monoclinic HfO2 (space group P21/c, No. 14), defect pair of Hf-site Mg and O-site C, charge -1, spin 1/2, on the O site with 3 Hf at a mean 2.08 Å, about C1 symmetry, nucleus: Hf with 7 O at 2.03 to 2.23 Å, 3.08 Å from the atom with the most spin
functional: DD-PBE0 on HSE06 geometries
remark: this charge is never the stable one
net spin on the atom (in its Voronoi cell): 0.014 electrons

alpha-Al2O3, defect pair of Al-site Zn and Al-site Hf, charge -1, spin 1/2, about C1 symmetry, nucleus: Hf with 6 O at 1.96 to 2.20 Å, part of the defect and with the most spin
functional: HSE06
net spin on the atom (in its Voronoi cell): 0.653 electrons
net s spin on the atom (in its PAW sphere): 0.003 electrons
net p spin on the atom (in its PAW sphere): 0.005 electrons
net d spin on the atom (in its PAW sphere): 0.629 electrons

4H-SiC, defect pair of the C self-interstitial and Si-site Ga, 4H polytype, charge 0, spin 1/2, on the quasi-cubic site of Si, about Cs symmetry, nucleus: Si with 5 C at 1.84 to 1.98 Å, 1.97 Å from the atom with the most spin
functional: DD-PBE0 on HSE06 geometries
net spin on the atom (in its Voronoi cell): 0.048 electrons

zincblende GaAs (space group F-43m, No. 216), defect pair of a Ga antisite on the As site and an As antisite on the Ga site, charge +1, spin 1/2, about Cs symmetry, nucleus: Ga with 1 Ga at 2.39 Å and 3 As at 2.45 to 2.47 Å, 2.39 Å from the atom with the most spin
functional: HSE06
remark: probably depends on the cell's size; sensitive to the k-mesh
net spin on the atom (in its Voronoi cell): 0.000 electrons
net s spin on the atom (in its PAW sphere): -0.004 electrons
net p spin on the atom (in its PAW sphere): -0.005 electrons
net d spin on the atom (in its PAW sphere): 0.005 electrons

hafnon (HfSiO4), defect pair of Si-site P and Si-site B, charge +1, spin 1/2, about Cs symmetry, nucleus: Si with 4 O at 1.62 to 1.63 Å, 3.22 Å from the atom with the most spin
functional: HSE06
net spin on the atom (in its Voronoi cell): 0.000 electrons

HfZrO4 (space group Pc, No. 7), defect pair of Hf-site W and Zr-site La, polar orthorhombic phase, Hf and Zr in alternate (001) planes, charge -2, spin 3/2, about C1 symmetry, nucleus: Zr with 7 O at 2.05 to 2.25 Å, 3.38 Å from the atom with the most spin
functional: DD-PBE0 on HSE06 geometries
net spin on the atom (in its Voronoi cell): 0.009 electrons

argutite (GeO2), Ge-site Cu, charge -2, spin 1/2, about C2h symmetry, nucleus: Ge with 6 O at 1.83 to 1.96 Å, 3.38 Å from the atom with the most spin, mean of 2 alike
functional: HSE06
net spin on the atom (in its Voronoi cell): 0.002 electrons
net s spin on the atom (in its PAW sphere): 0.001 electrons
net p spin on the atom (in its PAW sphere): 0.001 electrons
net d spin on the atom (in its PAW sphere): 0.001 electrons

monoclinic ZrO2 (space group P21/c), Cl on O's site next to Hf on Zr's site, charge 0, spin 1/2, on the O site with 3 Zr at a mean 2.09 Å, about C1 symmetry, nucleus: Zr with 7 O at 2.06 to 2.29 Å, 5.58 Å from the atom with the most spin
functional: DD-PBE0 on HSE06 geometries
net spin on the atom (in its Voronoi cell): 0.004 electrons

zincblende GaP, defect pair of P-site S and P-site N, charge 0, spin 1/2, about Cs symmetry, nucleus: Ga with 1 N at 2.05 Å, 2 P at 2.43 to 2.44 Å and 1 S at 2.59 Å, with the most spin
functional: r2SCAN on HSE06 geometries
remark: this charge is never the stable one
net spin on the atom (in its Voronoi cell): 0.192 electrons

diamond cubic Si (space group Fd-3m), S on Si's site next to Zn on Si's site, charge +1, spin 1/2, about Cs symmetry, nucleus: Si with 3 Si at 2.33 to 2.35 Å and 1 Zn at 2.34 Å, 3.97 Å from the atom with the most spin
functional: HSE06
remark: probably depends on the cell's size
net spin on the atom (in its Voronoi cell): 0.005 electrons
net s spin on the atom (in its PAW sphere): -0.001 electrons
net p spin on the atom (in its PAW sphere): 0.001 electrons
net d spin on the atom (in its PAW sphere): 0.002 electrons

C (space group Fd-3m), Cd on C's site, charge -1, spin 1/2, about C3v symmetry, nucleus: Cd with 12 C at 1.90 to 2.60 Å, part of the defect, 1.94 Å from the atom with the most spin
functional: HSE06
net spin on the atom (in its Voronoi cell): 0.118 electrons
net s spin on the atom (in its PAW sphere): -0.009 electrons
net p spin on the atom (in its PAW sphere): 0.123 electrons
net d spin on the atom (in its PAW sphere): 0.076 electrons
net f spin on the atom (in its PAW sphere): 0.009 electrons

low quartz (SiO2), defect pair of the Li interstitial and Si-site Ga, charge -1, spin 1/2, about C1 symmetry, nucleus: Si with 4 O at 1.58 to 1.64 Å, 3.39 Å from the atom with the most spin
functional: PBEsol on HSE06 geometries
remark: this charge is never the stable one
net spin on the atom (in its Voronoi cell): 0.004 electrons

wurtzite AlN, defect pair of Al-site Sc and N-site O, charge 0, spin 1/2, about C1 symmetry, nucleus: Sc with 3 N at 2.02 to 2.13 Å and 1 O at 2.14 Å, part of the defect and with the most spin
functional: DD-PBE0 on HSE06 geometries
net spin on the atom (in its Voronoi cell): 0.374 electrons

wurtzite GaN (space group P63mc), Li on Ga's site next to Sc on Ga's site, charge 0, spin 1, about Cs symmetry, nucleus: Sc with 4 N at 2.02 to 2.11 Å, part of the defect, 4.61 Å from the atom with the most spin
functional: PBEsol on HSE06 geometries
net spin on the atom (in its Voronoi cell): 0.017 electrons

β-Si3N4 (space group P63/m, No. 176), defect pair of N-site O and Si-site Hf, charge 0, spin 1/2, on the N site with 3 Si at a mean 1.73 Å, about Cs symmetry, nucleus: Si with 1 O at 1.70 Å and 3 N at 1.70 to 1.75 Å, 2.96 Å from the atom with the most spin
functional: HSE06
remark: this charge is never the stable one
net spin on the atom (in its Voronoi cell): 0.015 electrons
net s spin on the atom (in its PAW sphere): 0.001 electrons
net p spin on the atom (in its PAW sphere): 0.001 electrons
net d spin on the atom (in its PAW sphere): 0.005 electrons

zincblende SiGe, Si-site Zn, an ordered alloy, charge 0, spin 1, about C3v symmetry, nucleus: Zn with 4 Ge at 2.37 to 2.46 Å, part of the defect, 2.46 Å from the atom with the most spin
functional: DD-PBE0 on HSE06 geometries
remark: probably depends on the cell's size
net spin on the atom (in its Voronoi cell): 0.132 electrons